First-principles data

- GeSi3 (space group P-4m2), Gd on Ge's site, an ordered alloy: DD-RSH-CAM (remark: this method missed its lab check) most positive stable charge state 1 e, lower limit of the stable charge states -1 e
- loss of one H from SiH3OC(CH3)(CHC(CH3)(O))* to form SiH2OC(CH3)(CHC(CH3)(O))* and H* on iridium (111): harmonic transition-state theory on r2SCAN+rVV10//rev-vdW-DF2 (remark: the same calculation in rev-vdW-DF2 missed its lab check on barriers; the barrier may be far too high, as the path may not begin at the reactant's lowest pose; it probably has a faster way to split; no saddle was found on the path; further bonds break past the saddle) log10 of the reactive sticking coefficient at 300 °C 0.0
- clean Mo(110) surface, reaction Hhfac → hfac* + H* (by O-H scission; Hhfac = hexafluoroacetylacetone (enol)), 1.12 nm² supercell: RPBE//r2SCAN+rVV10 (remark: r2SCAN+rVV10 missed its lab check on barriers; a lower path may exist) reaction barrier from the adsorbed state 0.82 eV, energy of the transition state with respect to the separated reactants -0.23 eV
- bare Cu(111), bis(ethylcyclopentadienyl)ruthenium adsorbed on a full inhibitor layer of 2,2,6,6-tetramethyl-3,5-heptanedione (enol) (bound by Hthd → C11H19O2* + ½ H2; 1.3 per nm²), 1.48 nm² cell: rev-vdW-DF2//r2SCAN+rVV10 (remark: not checked against measurements; the inhibitors move aside, over an unknown barrier) E_ads of the molecule (negative = bound) -0.66 eV
- Si DB backed by three C atoms near the 4H-SiC(1-100)/SiO2 interface, 0.2 Å into the 4H-SiC from interface 1, total charge 0, reaction: Si• + H2 → Si-H + H: r2SCAN (remark: one path at one site in one model; the end was held apart, and is no minimum; the same calculation in HSE06 missed its lab check) energy difference between final and initial states, E_f − E_i 0.91 eV
- Pd3Bi2S2 (space group No. 199), r2SCAN-relaxed structure: r2SCAN G/A (ballistic) across (001) 0.251 ×10¹⁵ S/m², G/A (ballistic) across (110) 0.253 ×10¹⁵ S/m², G/A (ballistic) across (111) 0.259 ×10¹⁵ S/m²
- the gas-phase dissociative ionization e⁻ + RuCl2(NH2) → RuCl2⁺ + NH2 + 2 e⁻: ωB97M-V//ωB97X-D3(BJ) (remark: not checked against measurements) thermodynamic threshold (T = 0 K) 11.96 eV
- MoSi2 (moly disilicide) (space group No. 139), (103) facet, C11b-type, relaxed 1×1 slab of thickness 16.2 Å, cleaved between layers 2.00 Å apart, each face terminated by Mo and Si atoms: r2SCAN (remark: r2SCAN probably overstates the clean faces' magnetism) WF 4.60 eV [lab value: MoSi2 (I4/mmm): work function 4.5 eV (approximate mid-value of reported values)]
- threefold-coordinated Si atom bonded to two Si and one O, close to the interface of HfO2/SiO2 on Si(001), 0.6 Å into the Si from interface 1, the upper (001) face of Si against SiO2, total charge 0, reaction: Si-H + NH3 → Si-NH2 + H2: HSE06 (remark: one path at one site in one model; not checked against measurements) E_rel of the initial state (ref. charge-neutral passivated site alone and free NH3) 0.62 eV, energy of the transition state with respect to a lone neutral passivated site and a free NH3 molecule 2.05 eV, energy of the final state with respect to the neutral passivated site alone and a free NH3 molecule 0.61 eV
- clean Ru(0001) surface, reaction Si(nPr)(OMe)3 → Si(nPr)(OMe)2* + OMe* (Si(nPr)(OMe)3 = trimethoxy(propyl)silane), 1.01 nm² supercell: r2SCAN+rVV10 d_TS(Si–O) of the bond cleaved in the reaction 2.17 angstrom, lower limit on the imaginary-mode wavenumber at the TS 88 cm⁻¹
- dissociative electron attachment to gas-phase IrO2I yielding IrOI⁻ + O: CCSD(T)//ωB97X-D3(BJ) (remark: not checked against measurements; a large triples correction; a ground state's spin is unsure; spin-contaminated) thermodynamic threshold (T = 0 K) 2.61 eV
- Al2O3, recoiling Al atom, corundum structure, bonded to 6 O, 190-atom cell at 0 K, kicked along [1 -0.1 -0.9 0.02], 42° from pointing at a bonded neighbour, on a line that passes 0.5 Å from the Al atom 2.8 Å ahead, one trajectory after a recoil of 88.7 eV: r2SCAN molecular dynamics instantaneous KE of the primary recoil (t = 406.73 fs) 0.03 eV
- bare (-111) surface of monoclinic HfO2, O atom (bonded to C, and to Hf of the surface; O-C 1.17 Å, O-surface Hf 2.48 Å; one of 2 alike) of intact adsorbed Mo(CO)6, surface concentration Γ = 0.76 nm⁻²: HSE06 ΔSCF on r2SCAN+rVV10 geometries (remark: not checked against measurements) core-level O 1s binding-energy shift (relative to O bonded to C in gaseous hexacarbonylmolybdenum) -1.74 eV
- elemental silicon-I, carbon–arsenic defect pair (CSi–AsSi), spin-polarized, total moment 0 μB at charge state +1 and 1 μB at charge state 0: HISS (remark: the pair isn't bound at some charges; this method missed its lab check) transition level ε(+/0) measured from the VBM 0.77 eV, transition level ε(+/0) measured down from the CBM 0.65 eV
- interstitial B at the Al3Sc(111)/Ta-terminated WC-type TaN(0001) interface, Γ = 1/0.87 atoms/nm², 1:4 interface supercell, twisted by 0°, TaN lattice strained -1.6% and -1.6%: r2SCAN (remark: not checked against measurements; an idealized interface, with no sites tried inside the TaN; the host has moments that may be an artifact; the conductor would break within itself first) ΔE_FS of an interstitial solute, bulk Al3Sc site to Al3Sc fracture surface (negative if bound) -1.04 eV
- gaseous Ru(Me-amd)2(CO)2, Me-amd: N,N'-dimethylacetamidinate: ωB97X-D3(BJ) net dipole moment 4.55 D
- gaseous BrF2, name: bromine difluoride: ωB97M-V//ωB97X-D3(BJ) Br 4p contribution to the orbital from which the electron is removed in vertical ionisation 69 %, F 2p contribution to the orbital from which the electron is removed in vertical ionisation 31 %, RMS radius of the vertically ionized orbital 1.4 angstrom
- Ru atom dissolved interstitially in amorphous TiO2, defect charge +4, energetically preferred site of each cell, arithmetic mean over cells: r2SCAN (remark: a learned potential made the glass) net atomic charge of Ru from Bader analysis 1.85 e, total magnetization 1.3 Bohr magnetons
- H2O2 adsorbed on bare CoSi2(111), ending in a Si-Co-Si trilayer, coverage 0.91 per nm², intact: r2SCAN+rVV10 (remark: at best metastable, as a reacted form is lower in r2SCAN+rVV10) E_def,surf 0.36 eV, ΔE_def of the adsorbate 0.03 eV, interaction energy between the deformed adsorbate and the deformed surface -0.73 eV, nonlocal dispersion contribution to the adsorption energy -0.18 eV, zero-point energy change upon adsorption (ΔZPE) 0.03 eV, highest harmonic wavenumber of the adsorbate 3636 cm⁻¹
- gaseous Al(iPr)2⁺, singlet, cation of: diisopropylaluminium: ωB97X-D3(BJ) Hirshfeld charge of the aluminum atom 0.87 e, Hirshfeld charge on each isopropyl ligand 0.07 e
- SiOCH, modeled as methylated amorphous SiO2 with 2.8 Si-CH3 and 1.4 OH per nm², reaction O-H* + SiMe(NMe2)3 → O-SiMe(NMe2)2* + HNMe2 (SiMe(NMe2)3 = tris(dimethylamino)(methyl)silane), 1.45 nm² supercell: ωB97M-V//r2SCAN+rVV10 (remark: r2SCAN+rVV10 missed its lab check on barriers; one patch of a glass that a learned potential made; the slab may have a lower form) reaction barrier from the adsorbed state 0.54 eV, energy of the transition state with respect to the separated reactants -0.36 eV
- ligand redistribution ZnCl2(g) + BH3(g) → ZnHCl(g) + BH2Cl(g): collision-limit rate theory on CCSD(T)//ωB97X-D3(BJ) (remark: not checked against measurements; no saddle was found, and the real rate may be far lower) log10 of an upper limit on the rate constant (cm³ molecule⁻¹ s⁻¹) at 100 °C in the high-pressure limit -11.1, log10 of an upper limit on the rate constant (cm³ molecule⁻¹ s⁻¹) at 200 °C in the high-pressure limit -10.5, log10 of an upper limit on the rate constant (cm³ molecule⁻¹ s⁻¹) at 300 °C in the high-pressure limit -10.1, log10 of an upper limit on the rate constant (cm³ molecule⁻¹ s⁻¹) at 400 °C in the high-pressure limit -9.8
- SiBrCl2* → SiCl2* + Br* on the Si-terminated tetragonal WSi2(112) surface: rev-vdW-DF2 (remark: this method missed its lab check; the saddle is mainly another motion than the bond's breaking) activation energy from the adsorbed reactant 0.16 eV
- a-InGaZnO (In:Ga:Zn = 1:1:2), Zn atom (bonded to 3 O and 1 H; to 4 O without the defect; 1.82 Å from the defect) at an O vacancy holding one H (charge +1; as H on metal; the missing O was bonded to 1 In, 1 Ga and 2 Zn; nearest metals In at 2.0 Å, Zn at 2.3 Å, Zn at 2.4 Å, Ga at 2.7 Å and Zn at 3.5 Å): r2SCAN (remark: such values missed their lab check; a learned potential made the glass; includes a lasting rearrangement of the glass) ⁶⁷Zn quadrupole coupling constant (C_Q) -29.7 MHz, EFG asymmetry parameter η 0.32